Task: estimate the DFT-r2SCAN result for the (210) facet of barium sulphate (BaSO<sub>4</sub>) in Pnma (outermost layer O, subsurface O and BaSO<sub>2</sub>).
Answer: E − E<sub>VBM</sub> of occupied surface states 0.56 eV, depth of empty surface states below the conduction band minimum 0.25 eV and average surface stress (f<sub>xx</sub> + f<sub>yy</sub>)/2 (positive in tension) 1.0 N/m

Q: What does r²SCAN+rVV10 give for Rb<sub>2</sub>PdSe<sub>2</sub>(001) in Immm (outermost layer Rb, subsurface PdSe<sub>2</sub>)?
A: The E − E<sub>VBM</sub> of occupied surface states is 0.16 eV and the average surface stress (f<sub>xx</sub> + f<sub>yy</sub>)/2 (positive in tension) is 0.2 N/m.

Q: What does DFT-r2SCAN give for the (010) surface of BaVO2(AsO4) in P21/c (ending in O over Ba)?
A: The E − E<sub>VBM</sub> of occupied surface states is 0.39 eV and the average surface stress (f<sub>xx</sub> + f<sub>yy</sub>)/2 (positive in tension) is 0.5 N/m.

Task: estimate the r²SCAN+U result for BiMnGeO<sub>5</sub>(100) in C2/c (outermost layer O, subsurface O and BiMnGeO).
Answer: E − E<sub>VBM</sub> of occupied surface states 0.15 eV, depth of empty surface states below the conduction band minimum 0.19 eV and average surface stress (f<sub>xx</sub> + f<sub>yy</sub>)/2 (positive in tension) 2.9 N/m

Task: estimate the DFT-r2SCAN result for CaLa<sub>2</sub>TiO<sub>6</sub>(111) in P2<sub>1</sub>/c (outermost layer O, subsurface O and 2 O).
Answer: E − E<sub>VBM</sub> of occupied surface states 0.26 eV and average surface stress (f<sub>xx</sub> + f<sub>yy</sub>)/2 (positive in tension) 1.3 N/m

Task: estimate the r²SCAN+rVV10 result for Sr<sub>2</sub>ScGaTe<sub>5</sub>(010) in Cmc2<sub>1</sub> (outermost layer a half-occupied layer of Te, subsurface Te).
Answer: E − E<sub>VBM</sub> of occupied surface states 0.67 eV and average surface stress (f<sub>xx</sub> + f<sub>yy</sub>)/2 (positive in tension) 0.1 N/m

Task: estimate the DFT-r2SCAN result for the (001) facet of Ba(AsF<sub>6</sub>)(BF<sub>4</sub>) in Pnma (outermost layer a half-occupied layer of F, subsurface 2 F, As, a half-occupied layer of F and 2 F).
Answer: E − E<sub>VBM</sub> of occupied surface states 0.60 eV and average surface stress (f<sub>xx</sub> + f<sub>yy</sub>)/2 (positive in tension) 0.3 N/m

Task: estimate the DFT-r2SCAN result for LiRuF<sub>6</sub>(0001) in R-3 (outermost layer a half-occupied layer of Li, subsurface 3 F).
Answer: E − E<sub>VBM</sub> of occupied surface states 0.32 eV, depth of empty surface states below the conduction band minimum 0.10 eV and average surface stress (f<sub>xx</sub> + f<sub>yy</sub>)/2 (positive in tension) -0.1 N/m

Q: What does DFT-r2SCAN give for La(SO<sub>4</sub>)Cl(11-2) in P2<sub>1</sub>/c (outermost layer O, subsurface O)?
A: The E − E<sub>VBM</sub> of occupied surface states is 0.28 eV, the depth of empty surface states below the conduction band minimum is 0.17 eV and the average surface stress (f<sub>xx</sub> + f<sub>yy</sub>)/2 (positive in tension) is 1.1 N/m.

Q: What does DFT-r2SCAN give for the (001) facet of CsVO<sub>2</sub>(SeO<sub>3</sub>) in P2<sub>1</sub> (outermost layer O, subsurface Se and O)?
A: The E − E<sub>VBM</sub> of occupied surface states is 0.41 eV and the average surface stress (f<sub>xx</sub> + f<sub>yy</sub>)/2 (positive in tension) is 0.2 N/m.

Task: estimate the DFT-r2SCAN result for Y<sub>4</sub>GeO<sub>8</sub>(110) in Pnma (outermost layer O, subsurface YO, O and 2 O).
Answer: E − E<sub>VBM</sub> of occupied surface states 1.06 eV, depth of empty surface states below the conduction band minimum 1.24 eV and average surface stress (f<sub>xx</sub> + f<sub>yy</sub>)/2 (positive in tension) 0.2 N/m

Task: estimate the DFT-r2SCAN result for SrYSi<sub>4</sub>N<sub>7</sub>(11-20) in P6<sub>3</sub>mc (outermost layer N (out of SiN<sub>2</sub>), subsurface SiN (out of SiN<sub>2</sub>) and SrYSi<sub>2</sub>N<sub>3</sub>).
Answer: E − E<sub>VBM</sub> of occupied surface states 0.27 eV, depth of empty surface states below the conduction band minimum 0.27 eV and average surface stress (f<sub>xx</sub> + f<sub>yy</sub>)/2 (positive in tension) 0.2 N/m